Simulation summary

With DFT (r2SCAN), we obtain for hexagonal HfWS2Se2 (#187) (with the lattice vectors of WMoS2Se2) a calculated energy gap of 0.00 eV. With DFT-PBE, we obtain for hexagonal Ta3CN2 (#187) a calculated energy gap of 0.00 eV.